| formula | symmetry | system | theory | remark | result | experiment |
|---|---|---|---|---|---|---|
| Ga3As2Sb | Imm2 | (010) surface, 6.3 Å film | AM05 | doubtful: it includes the strain energy of another functional's geometry | surface energy σ 0.63 J/m2 | - |
| tetragonal SnPbSeTe(100) slab | P4/nmm, #129 | 8.8 Å thin film | LAK | doubtful: it includes the strain energy of another functional's geometry | surface energy σ 0.13 J/m2 | - |
| KNbO3 | Pm | neutral Nb vacancy, 30-atom cell, from the pure elements | SevenNet-0 (machine-learned potential) | - | defect formation energy 12.32 eV | - |
| rhombohedral Cd5STe4 | R3m, #160 | - | DFT (PBE) | - | volume per atom 34.0 Å^3/atom | - |
| trigonal Ag2CuAl3 | P3m1, #156 | - | DFT (PBE) | - | average DOS within approximately ±0.4 eV of the Fermi level 0.310 states/eV per atom | - |
| monoclinic CdZnS2 | Pm, #6 | neutral vacant Cd site (VCd) (site 3 of 3), supercell of 24 atoms | PBE+D3(BJ)+U | doubtful: the moment doesn't fit the electron count, so bands are partly filled on this k-mesh | net spin magnetic moment per cell 1.156 μ_B; largest local magnetic moment (spin contribution) 0.192 μ_B | - |
| Ir3RhAs4I4 | - | sheet | DFT (PBEsol) | - | average DOS within approximately ±0.4 eV of the Fermi level 0.580 states/eV per atom | - |
| FeNbO4 | Cmmm | neutral Fe-on-Nb antisite, 36-atom cell | DFT (PBE) | - | net spin magnetic moment per cell 3 μ_B; largest local magnetic moment (spin contribution) 3.908 μ_B | - |
| cubic VAg3 | Pm-3m, #221 | - | DFT (PBE) | - | average DOS within approximately ±0.2 eV of the Fermi level 0.697 states/eV per atom; Fermi-surface average of v_F 3.359 10⁵ m/s; near-E_F spin polarization 35.73 %; largest local magnetic moment (spin contribution) 2.716 μ_B; Hill shear modulus 28.05 GPa; isotropic Young's modulus in the Voigt–Reuss–Hill (VRH) scheme 76.53 GPa | - |
| monoclinic Bi3SbSe3Te3 | Cm, #8 | ultrathin sheet, 1-layer-thick film | PBE+D3(BJ) | - | calculated min. direct gap 1.182 eV | - |
| ScAu2 | I4/mmm | - | DFT (PBE) | - | unit-cell edge length a 3.572 Å; unit-cell parameter c 8.836 Å; density 12.93 g cm⁻³; mean nearest-neighbor separation 2.887 Å; shortest nearest-neighbor distance 2.878 Å | a = 3.508, c = 8.725 Å (MoSi2 type) |
| rhombohedral germanium monotelluride(11-20) slab | - | 4.2 Å thin film | r2SCAN meta-GGA | - | VBM depth below vacuum 4.83 eV | - |
| orthorhombic Hf3ZrN4 | Cmmm, #65 | - | DFT (PBE) | - | average DOS within approximately ±0.4 eV of the Fermi level 0.307 states/eV per atom | - |
| FeCoNi | - | (100) film, about 12 Å thick ({0001} on the underlying hexagonal axes), with Pt for the outermost Co | DFT (PBEsol) | - | E_vac − E_F 5.23 eV | - |
| hexagonal TaFe2 | P6_3/mmc, #194 | substitutional Sn on the Ta site (SnTa), 1 out of 12 | r2SCAN meta-GGA | doubtful | net spin magnetic moment per cell 48.73 μ_B | - |
| monoclinic Mn2Fe2Co | C2/m, #12 | - | r2SCAN meta-GGA | - | net spin moment 1.96 μB/atom | - |
| Ba2HfZrO6 | P4/mmm | F substituting for O (next to 2 Hf), 1 in 18 | SevenNet-l3i5 (machine-learned potential) | - | energy of substitution -0.01 eV | - |
| TlBi | F-43m | - | DFT (PBEsol) | - | average DOS within approximately ±0.2 eV of the Fermi level 0.242 states/eV per atom; Fermi-surface average of v_F 7.329 10⁵ m/s | - |
| LaScTa2O8 | Cm | - | r2SCANh | - | calculated max. energy gap near E_F 4.657 eV; calculated electronic gap between occupied and empty levels 4.657 eV | - |
| hexagonal hafnium mononitride (HfN) | P6_3/mmc, #194 | (10-10) face, 8.1 Å thin film | PW91 | - | E_vac − E_F 3.14 eV | HfN (Fm-3m): work function = 3.7 eV |
| TiSiGe | P2/c | (001) surface, 4.2 Å film | revPBE | - | average DOS within approximately ±0.2 eV of the Fermi level 0.460 states/eV per atom | - |
| monoclinic HfZr2TaS8 | P2, #3 | ultrathin sheet, 2 ML | PBE+D3(BJ) | - | average DOS within approximately ±0.2 eV of the Fermi level 0.336 states/eV per atom | - |
| orthorhombic Ta2NbSi6(001) slab | C222, #21 | 19.8 Å thin film | DFT (PBE) | - | E_vac − E_F 4.19 eV | - |
| B2 ruthenium aluminide | Pm-3m, #221 | substitutional In on the Al site (InAl), 1 out of 16 | DFT (PBEsol) | - | average DOS within approximately ±0.4 eV of the Fermi level 0.743 states/eV per atom | - |
| HfGe2N4 | Fd-3m | - | r2SCAN meta-GGA | - | volume per atom 11.1 Å^3/atom | - |
| tetragonal RuRh2Co2 | I4/mmm, #139 | - | PET-OMat-S (machine-learned potential) | without LO-TO splitting | ω_max(Γ) 248 1/cm | - |
| B-Ta2O5 | C2/c | (001) surface, 13.4 Å film | r2SCAN meta-GGA | - | VBM depth below vacuum 8.75 eV | - |
| trigonal K2Pb2PSb(11-20) slab | P3m1, #156 | 6.7 Å thin film | HSE06@PBE | - | VBM depth below vacuum 3.70 eV | - |
| trigonal InGa2PAs2 | P3m1, #156 | substitutional Si on the Ga site (SiGa) (next to 1 As and 3 P), 1 out of 8 | PW91 | doubtful: it includes the strain energy of another functional's geometry | energy of substitution 1.16 eV | - |
| rhombohedral Li2NbOsO6 | R-3, #148 | substitutional Bi on the Nb site (BiNb), 1 out of 4 | SevenNet-0 (machine-learned potential) | - | energy of substitution 5.21 eV | - |
| tetragonal Fe2CoNi2(110) slab | I4/mmm, #139 | 3.5 Å thin film | EAM (force field) | - | surface energy σ 1.82 J/m2 | - |
| FeSi-type PdAl(001) slab | - | 9.8 Å thin film | RPBE | - | E_vac − E_F 4.17 eV | - |